{"compound": "lithium scandium carbide (LiScC)", "space_group": "F4̄3m", "method": "HSE06", "average electron effective mass [m0]": 0.68}
{"compound": "SrHgC₂O₆", "space_group": "R3̄", "method": "mBEEF", "average electron effective mass [m0]": 0.95}
{"compound": "MgCd3S2Se2", "space_group": "Fmm2", "method": "LDA", "average electron effective mass [m0]": 0.11}
{"compound": "magnesium cadmium zinc oxide (Mg₅CdZn₂O₈)", "space_group": "P4/mmm", "method": "r2SCAN", "average electron effective mass [m0]": 0.34}
{"compound": "Li₂ZnSiSe₂S₂", "space_group": "C2", "method": "optPBE-vdW", "average electron effective mass [m0]": 0.34}
{"compound": "Zr2SSe3", "space_group": "P-3m1", "method": "HSE06", "average electron effective mass [m0]": 0.49}
{"compound": "strontium magnesium sulfide (Sr₂MgS₃)", "space_group": "P3̄m1", "method": "LMBJ", "average electron effective mass [m0]": 0.51}
{"compound": "Cd₃SbBr₃", "space_group": "Pm", "method": "PBEsol", "average electron effective mass [m0]": 0.14}
{"compound": "ordered GaP₀.₈Sb₀.₂", "space_group": "I4̄m2", "method": "optB88-vdW", "average electron effective mass [m0]": 0.05}
{"compound": "diindium pentatelluride", "space_group": "C2/m", "method": "r²SCAN+D3(BJ)", "average electron effective mass [m0]": 0.31}
{"compound": "Na₂YSbSe₄", "space_group": "P2/m", "method": "LDA", "average electron effective mass [m0]": 0.21}
{"compound": "LaScCu₂O₂Te₂", "space_group": "P4mm", "method": "r2SCAN", "average electron effective mass [m0]": 0.87}
{"compound": "LiZnSO₄F", "space_group": "C2/c", "method": "PBEsol", "average electron effective mass [m0]": 0.53}
{"compound": "Ag₂AlAsS₄", "space_group": "P1", "method": "HISS", "average electron effective mass [m0]": 0.57}
{"compound": "barium radium fluoride (BaRa₃F₈)", "space_group": "Pm3̄m", "method": "r²SCAN-L", "average electron effective mass [m0]": 0.47}
{"compound": "BeZnSnSiAs4", "space_group": "I-4", "method": "PBEsol", "average electron effective mass [m0]": 0.27}